Computed values

Formula; Symmetry; System; Theory; Remark; Result; observed
wurtzite GaN; P63mc; shear strain of +5.4% between the [0001] and [11-20] directions; PBE; -; "lowest optical phonon at the zone centre (negative if imaginary) 137.5 cm⁻¹; mean electronic relative permittivity 6.025; long-wavelength refractive index (mean over directions) 2.455"; "unstrained GaN (hexagonal, P63mc): electronic permittivity 5.35 (298 K); unstrained GaN (wurtzite, P63mc): refractive index 2.3 (at 1550 nm)"
chalcopyrite CuGaSe2; I-42d; -; PBEsol; -; lowest optical phonon at the zone centre (negative if imaginary) 63.86 cm⁻¹; -
Ga4SbAs2P; P-42m; -; GFN1-xTB (tight binding); -; bulk modulus 60 GPa; -
BiSbTe3; -; ultrathin sheet, under an in-plane biaxial strain of +0.5%; PBE0@PBE; -; calculated smallest direct gap 1.938 eV; -
trigonal AlNO4; P3121; shear strain of +1.5% between the [0001] and [1-100] directions; PBE0@PBE; -; calculated band gap 8.62 eV; -
rhombohedral ordered NaCl0.8Br0.2; R-3m; biaxial ε∥ = -1.2%, (0001) plane; PBEsol; -; mean electron mass 0.37 electron masses; -
ZB GaAs; -; biaxial ε∥ = -0.75%, (001) plane; rSCAN; -; "energy relative to the unstrained cell 1.037 meV/atom; mean in-plane stress, positive in tension -0.964 GPa"; -
TiO2; P3121; +1.6% uniaxial strain along [1-100], other dimensions held; GFN1-xTB (tight binding); -; "energy relative to the unstrained cell 1.092 meV/atom; uniaxial stress, positive in tension 1.276 GPa"; -
Ga3PAs2; P3m1; on the lattice of Al3PAs2; AM05; -; calculated smallest direct gap 0.989 eV; -
hexagonal RbAlSiO4; P63; fixed KAlSiO4 cell; HSE06@PBE; -; calculated smallest direct gap 6.503 eV; -
Ba2SiVS6; P-3m1; -; PBEsol; -; energy of formation -1.33 eV per atom; -
trigonal ordered Mg0.5Zn0.5S0.5Se0.5; P3m1; biaxial ε∥ = +2.4%, (0001) plane; GW (G0W0@PBE); -; calculated band gap 3.18 eV; -
SrCaF4; R-3m; -; PET-MAD-S 1.6+D3(BJ) (machine-learned potential); -; volume 14.7 Å³ per atom; -
tetragonal Sr2TiPbO6; P4/mmm; -; PBE; -; "lattice constant a 4.129 Å; lattice constant c 8.207 Å; density 6.247 g/cm³; mean distance to the nearest neighbour 2.165 Å; shortest distance from Pb to its first shell of neighbours 2.064 Å; longest distance from Pb to its first shell of neighbours 2.198 Å"; -
orthorhombic ordered Sc0.8Al0.2N; Immm; biaxial ε∥ = +2.4%, (010) plane; WC; doubtful: the gap is so narrow that the bands may be crossed or inverted; calculated band gap 0.11 eV; -
trigonal Sr2GeMnO6; P-3m1; at a pressure of 1.5 GPa; PBEsol; not the ground state; net moment 0.30 μB per atom; -
orthorhombic ordered CsPbBr1.5I1.5; Pmmm; -; PET-OMat-S (machine-learned potential); without LO-TO splitting; top optical phonon 109 cm⁻¹; -
HfTiCu2Ge2; Cmcm; -; PET-MAD-S 1.6 (machine-learned potential); -; energy of formation -0.51 eV per atom; -
monoclinic Li5AuCl6; C2/m; -; LDA; -; mean electron mass 0.90 electron masses; -
CO2; P6222; -; PBEsol+D3; -; energy relative to the P41212 structure 264.4 meV/atom; -
Ge3SiO8; C2/m; -; HSE06@PBE; -; calculated band gap 4.29 eV; -
t-ZrO2; -; -; PBE; -; static permittivity 92.1; static permittivity 26 (tetragonal, ceramic, 298 K, at 100 kHz)
rutile NbO2; P42/mnm; -; r2SCAN; -; bulk modulus 258 GPa; NbO2 (tetragonal, I41/a): bulk modulus 234.19 GPa (296 K, isothermal, Hill average from single-crystal constants, ultrasonic pulse)
GeSi2O6; C2; -0.75% uniaxial strain along [001]; r2SCAN; doubtful; hole mass (harmonic mean over directions) 3.402 m_e; -